Calculated properties

Si-O scission by HF(aq) in SiF₃-OTi(OH)₃ (Ti silicate cluster), with 3 extra explicit water molecules and 1 M etchant, via an associative route / PBE0-D3(BJ)/SMD//B3LYP-D4 (remark: this method missed its lab check; includes the metal's uptake of water; the metal may hold too few waters; forms with a further bridge, which can be much lower, were left out) / Gibbs energy of the reactant complex relative to the separated reactants (25 °C): 17.9 kJ/mol / Gibbs energy of the first transition state relative to the separated reactants (Si-F forms, 25 °C): 27.1 kJ/mol / Gibbs energy of the first intermediate relative to the separated reactants (adduct, 25 °C): -5.8 kJ/mol / Gibbs energy of the second transition state relative to the separated reactants (2 H transfers, 25 °C): 38.8 kJ/mol / Gibbs energy of the second intermediate relative to the separated reactants (adduct, 25 °C): 17.9 kJ/mol / Gibbs energy of the third transition state relative to the separated reactants (Si-O forms, 25 °C): 24.7 kJ/mol
dissociation of Ta(CH₃O)₄(NH₂)* into Ta(CH₃O)₄(NH)* and H* on N-terminated ε-TaN(101̄1) / harmonic transition-state theory on r2SCAN+rVV10//rev-vdW-DF2 (remark: the same calculation in rev-vdW-DF2 missed its lab check on barriers; a bond is so stretched that an adsorbate may be little more than its pieces) / log10 of the forward rate constant in s⁻¹ (200 °C): 2.4 / log10 of the forward rate constant in s⁻¹ (300 °C): 4.4 / log10 of the forward rate constant in s⁻¹ (400 °C): 5.8